Simulation summary

Within ωB97M-V without VV10//ωB97X-D3(BJ), gaseous SnH3(NMe2) (name: (dimethylamido)trihydridotin) is found to have an electric dipole moment of 0.40 D.

Within DFT-r2SCAN, C on Si's site next to N on O's site in α-quartz SiO2 (space group P3221) (charge -1, C1 symmetry, local vibrational mode: the highest of 4, shared by the defect's C and N) (remark: its lab check passed, but had no case like this; the structure may be metastable in r2SCAN) is found to have a harmonic frequency ω of 1450 1/cm, a localised-mode wavenumber in the harmonic approximation for ¹⁵N rather than ¹⁴N on the defect's N site of 1422 1/cm and a harmonic frequency with ¹³C substituted for ¹²C at the defect C atom of 1434 1/cm.

A surface Ru atom (bonded to 6 Al and 4 Ru, and to Si and Cl of the adsorbate; 0.2 Å above the adsorbate-free surface's top heavy atom; one of 2 alike) beside reacted SiMeCl3 (split into CH3Si (on Al and Ru) and 3 × Cl (on Al and Ru)) on clean RuAl(110) slab (at a coverage of 1.00/nm²) was studied in RPBE ΔSCF on r²SCAN+rVV10 geometries (remark: its lab check passed, but had no case like this; other products may be lower), where its XPS chemical shift of Ru 3d5/2 from the substrate component equals 0.42 eV.

The etch reaction LaF3(s) + 3 CH3COOH(g) → La(CH3COO)3(g) + 3 HF(g) of bulk LaF3 (space group P-3c1) was studied in r²SCAN+rVV10, where its overall reaction energy per atom removed equals 4.29 eV.

fluorine replacing one aluminum atom in the outermost layer of the (110) surface of CoAl terminated by aluminum and cobalt (relaxed F position: off-site) was studied in rev-vdW-DF2, where its h_F above the clean-surface top atomic plane equals 1.23 Å, its F off-centering distance equals 2.22 Å, its closest fluorine–aluminum contact distance equals 1.79 Å, its closest fluorine–cobalt contact distance equals 2.02 Å, its QTAIM charge of F equals -0.82 e and its maximum host-atom displacement equals 0.12 Å.

Within r²SCAN+rVV10, the etch step NF3(g) → F (on 1 Ti) + F (on 2 Ti) + NF (on 1 O), which frees NOF (NF3 breaking its N-F bond) on clean (101) surface of anatase TiO₂ (1.16 nm² slab cell) is found to have a fluorine-nitrogen distance in the transition-state geometry, for the bond that breaks of 1.90 Å and a lower bound for the TS imaginary mode (magnitude) of 250 1/cm.

Within DD-PBE0, (O₂)_i in amorphous In–Ga–Zn–O (In:Ga:Zn = 3:2:1) (adjacent to a void, where the 0 charge state is a spin-triplet O₂ molecule with one O coordinated to In at 2.50 Å and the other to no cation) (remark: a learned potential made the glass; not checked against measurements, and a related check on crystals missed; one site in one model) is found to have an effective U of the defect of 0.67 eV.

The reaction N-AlMe(OiPr)* + NH3 + NH3 → N-Al(NH2)(OiPr)* + CH4 + NH3 (co-reactant's ligand exchange; following N-H* + AlMe2(OiPr) → N-AlMe(OiPr)* + CH4; the grafted Al is bonded to one N and one NH2 of the surface) on AlN(10-10), with one NH2 on each top Al and one H on each top N (0.93 nm² cell) was studied in ωB97M-V//r²SCAN+rVV10 (remark: r2SCAN+rVV10 missed its lab check on barriers; a higher saddle may lie on the way; the saddle covers only a later part of the step), where its activation barrier relative to the adsorbed state equals 2.64 eV, its ΔE‡ measured from the infinitely separated reactants equals 1.77 eV, its activation energy of the reverse reaction starting from the adsorbed products equals 2.61 eV and its effective energy barrier including the desorption step (largest climb from any state to any later state) equals 2.64 eV.

A Zn atom (bonded to 4 O; 3.99 Å from the defect) (the lower in coupling of 2 such) at interstitial H (charge -1; as H on metal; nearest metals Zn at 1.6 Å, Zn at 1.7 Å, Zn at 2.7 Å, Zn at 2.7 Å and Zn at 2.8 Å) in amorphous oxide of In and Zn in the atomic ratio 1:5 was studied in DFT-r2SCAN (remark: such values missed their lab check; a learned potential made the glass; usually not the lowest form at this charge), where its zinc-67 quadrupolar coupling C_Q equals 20.2 MHz and its quadrupolar asymmetry parameter ηQ equals 0.52.

O2 adsorbed on Ru(0001) precovered with 5.9 C2H5 per nm² (1.02 nm² cell) was studied in rev-vdW-DF2 (remark: an adsorbed state may be short-lived), where its shortest interfacial O–Ru bond, adsorbate O to surface Ru equals 1.97 Å and its d_O–O of the adsorbed species equals 1.50 Å.

Within HSE06 on r²SCAN geometries, a Ga atom (neighbours O at 1.90, 1.93, 1.97, 2.00 and 2.13 Å; H at 1.78 Å; nearest metal Ga at 2.75 Å; 1.78 Å from the defect) at interstitial H (charge 0; as H on metal; nearest metals Ga at 1.8 Å, Ga at 2.5 Å, Zn at 2.7 Å, Zn at 3.1 Å and Zn at 3.3 Å) in amorphous mixed oxide of indium, gallium and zinc in the atomic proportions 1:3:6 (remark: a learned potential made the glass; this method's Ga and In couplings were 30 to 70% too small in two measured radicals; the isotropic part lacks core polarization; this form is never the stable one in HSE06) is found to have a ⁶⁹Ga Fermi-contact hyperfine constant of -300 MHz, a smallest-magnitude ⁶⁹Ga A-tensor principal value of -259 MHz, a ⁶⁹Ga hyperfine tensor eigenvalue of second-largest magnitude of -318 MHz and a ⁶⁹Ga hyperfine coupling Azz (largest-magnitude principal value) of -322 MHz.

Within DFT-r2SCAN, slip by 1/6[112̄] on the (111) plane in AlSb (space group #216) (glide-set plane, n-type with a carrier density of 2×10²⁰ cm^-3) is found to have a slip vector magnitude of 2.522 Å.